gaseous Cu(allyl), name: (allyl)copper
functional: binary-encounter-Bethe (BEB) theory on G0W0 levels//ωB97X-D3(BJ)
remark: not checked against measurements
electron-impact ionization rate coefficient (Maxwellian electrons, kT = 2 eV): 6.3e-16 m³/s
electron-impact ionization rate coefficient (Maxwellian electrons, kT = 3 eV): 3.8e-15 m³/s
electron-impact ionization rate coefficient (Maxwellian electrons, kT = 5 eV): 2e-14 m³/s
electron-impact ionization rate coefficient (Maxwellian electrons, kT = 10 eV): 9.1e-14 m³/s

(001)-oriented polar orthorhombic Hf0.5Zr0.5O2 (space group Pca2_1) between short-circuited (110)-oriented tungsten electrodes, 8 cation planes thick, ordered alloy, bcc W strained to fit the film, abrupt single-domain model, polarization counted from cubic fluorite, with 1/2 N added for each outermost cation at its top interface, at the bottom electrode
functional: RPBE on r2SCAN+rVV10 geometries
remark: the same calculation in r2SCAN+rVV10 missed its lab check; includes any change in the interface's bonding
change in the electron barrier on polarization switching (pointing away from the electrode minus toward it): -0.47 eV

Ir(acac) adsorbed on Ir(100), acac: acetylacetonate
functional: rev-vdW-DF2
shortest bond from adsorbate Ir to surface Ir: 2.49 Å
shortest bond from adsorbate C to surface Ir: 2.19 Å
shortest bond from adsorbate O to surface Ir: 2.01 Å
longest C-C bond length within the adsorbate: 1.51 Å
Ir-O bond length within the adsorbate: 1.93 Å
longest C-O bond length within the adsorbate: 1.40 Å

ligand-exchange intermediate for PtF6(g) + SiH2I2(g) → PtF5I(g) + SiH2FI(g), triplet, whose only reacting bonds are the old Pt-F and the new Si-F
functional: r2SCAN-D4//ωB97X-D3(BJ)
remark: not checked against measurements; strong spin-orbit coupling is left out
enthalpy at 298 K relative to the separated reactants: -202.1 kJ/mol

GaAlAs2 (space group P-4m2) with 12.5% of the Al atoms replaced by C (1.4×10²¹ cm⁻³), periodically doped ordered alloy, neutral impurities, r2SCAN cell parameters from before doping, excluding SOC
functional: HSE06 on r2SCAN geometries
remark: not checked against measurements
share of the conduction band edge on C: 2.2 %
spin splitting of the conduction band edge (minority minus majority): 0.020 eV

[Cu(C6H6NO6)(H2O)2]⁻ dissolved in water, octahedral, doublet, ligand bound by 1 amine N and 3 carboxyl O; ligand, in any protonation state: nitrilotriacetate
functional: B3LYP-D4/C-PCM with no outer waters
shortest bond length from Cu to the ligand's carboxyl O: 1.982 Å
longest bond length from Cu to the ligand's carboxyl O: 2.265 Å
bond length from Cu to the ligand's amine N: 2.046 Å
shortest bond length from Cu to water: 2.053 Å
longest bond length from Cu to water: 2.566 Å

HfO2, tetragonal, S.G. P42/nmc, cation sites 3.12% Si and 3.12% Ce, zero pressure, one Hf30SiCeO64 SQS
functional: HSE06
remark: not checked against measurements; the tetragonal cell is distorted, and is tetragonal only on average
calculated band gap (counting any defect levels): 4.2 eV

inverse spinel zinc orthostannate [P4_122], Pd substituting for Sn (Pd_Sn)
functional: HSE06
zero phonon line (hole capture at charge -1): 2.94 eV
relaxation energy (hole capture at charge -1): 1.22 eV
mean phonon energy (hole capture at charge -1): 53 meV
lower bound on the Huang Rhys factor (hole capture at charge -1): 23.0
classical barrier to nonradiative capture (hole capture at charge -1): 0.60 eV
emission peak if radiative (hole capture at charge -1): 1.71 eV

surface step SiH3CH3* → CH3* + SiH3* on Si-terminated tetragonal MoSi2(112) with a preadsorbed PF3 coverage of 4.0 nm⁻², in-plane cell area 1.24 nm²
functional: optB88-vdW//rev-vdW-DF2
remark: the same calculation in rev-vdW-DF2 missed its lab check on clean surfaces' barriers; the layer has a lower arrangement that the search missed; counts from the reactant's rearranged layer; the top may be too high, as its layer is in a higher form than the reactant's; the search may have missed a lower arrangement of the layer; the clean surface was searched harder than the layer; only an estimate, as no saddle converged; it binds differently on the clean surface
energy of the transition state less that on the clean surface, both relative to the gas: 0.60 eV

Mo at the Al site near the interface of a-Al2O3 on ML MoS2, a-Al2O3 side, 2.0 Å from interface 1, site with 4 O nearest neighbors
functional: HSE06+D3(BJ)
remark: one site in one model; includes a wider rearrangement of the stack; the defect moves or rebonds away from this site; not converged with the cell's size; this method missed its lab check
transition level above valence band of monolayer MoS2 (+2/+1): 1.64 eV
transition level below conduction band of monolayer MoS2 (+2/+1): 0.48 eV
transition level above valence band of amorphous Al2O3 (+2/+1): 2.27 eV
transition level below conduction band of amorphous Al2O3 (+2/+1): 3.17 eV

4-atom Nb cluster on the clean buckled-dimer Si(100)-p(2×2) surface, lowest-energy structure found, unreacted with the surface
functional: rev-vdW-DF2
remark: the same calculation in r2SCAN+rVV10 missed its lab check; may include a change of the surface itself; an atom lies within the surface; the intact adatom is only metastable; rests on an intact structure that is metastable against reacting with the surface; a cluster fell apart in this method; the flat form isn't level
energy to detach one atom as an isolated adatom: 1.14 eV

pristine β-Si3N4(0001), etch step CF4(g) → CF2 (on 1 N) + 2 F (each on 1 Si), with the surface's Si-N formed (CF4 breaking its C-F bond), surface area of 1.50 nm² per cell
functional: transition-state theory on HSE06-D3(BJ)//r2SCAN+rVV10
remark: not checked against measurements; the surface is metastable, as it has a lower form
log10 of the rate of crossing the barrier in s⁻¹ (from the gas at 1 Torr, per free site, 25 °C): -9.3
log10 of the rate of crossing the barrier in s⁻¹ (from the gas at 1 Torr, per free site, 250 °C): -4.1
log10 of the rate of crossing the barrier in s⁻¹ (from the gas at 1 Torr, per free site, 600 °C): -1.1
log10 of the rate constant of crossing the barrier in s⁻¹ (from the adsorbed state, 25 °C): -2.2
log10 of the rate constant of crossing the barrier in s⁻¹ (from the adsorbed state, 250 °C): 4.5
log10 of the rate constant of crossing the barrier in s⁻¹ (from the adsorbed state, 600 °C): 8.2

nickel (Ni) [Fm-3m], [011] step on the (100) surface, no reconstruction, monolayer-high, from the (11 -1 1) vicinal surface with 13.5 Å wide terraces
functional: PBEsol
lowering of the step energy by relaxation (per period): 37 meV
number of missing neighbours per period (within 2.94 Å, beyond the terraces'): 1
step period: 2.45 Å
step height: 1.73 Å

4H-SiC:Cd (P63mc, [Cd] = 3.0×10²¹ cm⁻³, 6.25% of Si sites), ordered neutral h-site dopants, 4 C neighbors, undoped-host lattice (r2SCAN), site sym. 3m, w/o SOC
functional: LAK on r2SCAN geometries
remark: not checked against measurements; another form is close in energy, and other methods may prefer it; the valence band edge is ill-defined
calculated mean energy of the lowest minority-spin impurity band in the gap (above the valence band edge): 0.46 eV
calculated bottom of the lowest minority-spin impurity band in the gap (above the valence band edge): 0.12 eV
calculated top of the lowest minority-spin impurity band in the gap (above the valence band edge): 1.27 eV
filling of the lowest minority-spin impurity band in the gap: 79 %
share on Cd of the lowest minority-spin impurity band in the gap: 22 %
share on Cd's neighbors of the lowest minority-spin impurity band in the gap: 46 %

3R-MoS2 [R3m], Be on Mo's site
functional: DD-RSH-CAM
distance from the Be atom to its nearest neighbour, S (charge 0): 2.04 Å
displacement of the Be atom from the lattice site (charge 0): 0.84 Å
distance from the Be atom to its nearest neighbour, S (charge -1): 2.04 Å
displacement of the Be atom from the lattice site (charge -1): 0.82 Å
distance from the Be atom to its nearest neighbour, S (charge -2): 2.04 Å
displacement of the Be atom from the lattice site (charge -2): 0.82 Å

bixbyite In2O3 [Ia-3], Al on In's site next to Mo on In's site, charge +1, spin 1, on the In site with 6 O at a mean 2.18 Å and the In site with 6 O at a mean 2.19 Å, about C1 symmetry, nucleus: Mo with 6 O at 2.01 to 2.17 Å, part of the defect and with the most spin
functional: r2SCAN on HSE06 geometries
remark: not checked against measurements
quadrupole coupling eQVzz/h of ⁹⁵Mo: 7.14 MHz

α-cristobalite SiO2(101) with 4.9 Q3 silanols (single Si-OH) per nm², reaction Al-O-H* + Hf(NMe2)4 → Al-O-Hf(NMe2)3* + HNMe2 (next cycle's ligand exchange; following O-H* + AlMe3 → O-AlMe2* + CH4 and then O-AlMe2* + H2O → O-AlMe(OH)* + CH4 and then O-AlMe(OH)* + H2O → O-Al(OH)2* + CH4; the grafted Al is bonded to one O and one OH of the surface), A = 1.63 nm² per surface cell
functional: HSE06-D3(BJ)//r2SCAN+rVV10
remark: r2SCAN+rVV10 missed its lab check on barriers; a barrierless path may exist; a higher saddle may lie on the way; a lower path may exist; other bonds change too; the path ends above the lowest product, and the step's own rise may be far lower; the starting surface has a lower form
overall barrier (largest rise from any state to a later one, desorption included): 1.54 eV

a-InZnO (In:Zn = 5:1), In atom (bonded to 5 O; 3.91 Å from the defect) at interstitial H (charge -1; as a hydroxyl; nearest metals Zn at 2.2 Å, In at 2.3 Å, In at 2.6 Å, In at 2.8 Å and In at 3.4 Å)
functional: r²SCAN
remark: not checked against measurements; a learned potential made the glass; it may ionize in a larger cell; metals trap two of the electrons, and in HSE06 such forms are almost never as stable as charge +1; without the cell's charged background, about 0.2 eV higher per unit of positive charge; with the core hole its sign may differ
initial-state In 1s binding-energy shift (relative to its element's mean in the defect-free film): 0.10 eV
initial-state In 1s binding-energy shift (relative to the same atom without the defect): 0.07 eV

potassium interstitial in amorphous Sc2O3, q = +1, midgap Fermi level, mean over the most stable site in each supercell
functional: HSE06 on r2SCAN geometries
remark: not checked against measurements; a learned potential made the glass
solution energy (against a free K atom): -1.46 eV

a-In–Ga–Zn–O with cation ratio In:Ga:Zn = 1:2:1, O atom (bonded to 3 Ga; 3.26 Å from the defect) at interstitial H (charge -1; as a hydroxyl; nearest metals Ga at 2.4 Å, Ga at 2.5 Å, In at 3.1 Å, Ga at 3.3 Å and Ga at 3.3 Å)
functional: r²SCAN
remark: not checked against measurements; a learned potential made the glass; metals trap two of the electrons, and in HSE06 such forms are almost never as stable as charge +1; includes a lasting rearrangement of the glass; without the cell's charged background, about 0.2 eV higher per unit of positive charge; with the core hole its sign may differ
initial-state O 1s binding-energy shift (relative to its element's mean in the defect-free film): 1.00 eV
initial-state O 1s binding-energy shift (relative to the same atom without the defect): 0.11 eV

InN (P63mc) with Te on 2.78% of the N sites (8.9×10²⁰ cm⁻³), periodic array of neutral dopants, at the undoped r2SCAN lattice, no spin-orbit coupling
functional: LAK on r2SCAN geometries
remark: not checked against measurements
band velocity relative to the undoped band's (corrected for the array's band folding, at the Fermi surface): 1
spectral weight kept by the unfolded band (at the Fermi surface): 94 %
share of the band on Te (at the Fermi surface): 1.2 %
share of the band on the replaced atom before doping (at the Fermi surface): 1.6 %

subsurface interstitial S under the ferromagnetic Co(0001) surface, 2.1 S atoms/nm², most stable site 2.15 to 4.3 Å deep
functional: BEEF-vdW on rescaled rev-vdW-DF2 geometries
remark: the same calculation in rev-vdW-DF2 missed its lab check on pure metals; metastable, as a structure with a displaced host atom lies lower
absorption energy (S taken from gaseous H2S minus H2, negative if exothermic): 2.59 eV
energy relative to S on the surface: 4.41 eV

monoclinic ZrO2 [P21/c], Ga on Zr's site next to N on O's site, in its lowest form at each charge
functional: DD-r2SCAN
remark: the supercell may bias an open shell's anisotropy; not checked against measurements
lowest principal value of the elastic dipole (positive if it expands the crystal) (charge +3, Fermi level at the valence band top): 0.5 eV
middle principal value of the elastic dipole (positive if it expands the crystal) (charge +3, Fermi level at the valence band top): 8.1 eV
highest principal value of the elastic dipole (positive if it expands the crystal) (charge +3, Fermi level at the valence band top): 11.3 eV

SiH3CH3(ads) → SiH2CH3(ads) + H(ads) on Mo3Si(110) (Si termination, F precoverage 17.7 nm⁻²), in-plane cell area 1.35 nm²
functional: rev-vdW-DF2
remark: this method missed its lab check on clean surfaces' barriers; the surface itself rearranges; the layer rearranges into a higher form than its reference, and a lower one may exist; it binds differently on the clean surface
energy of the transition state less that on the clean surface, both relative to the gas: 3.61 eV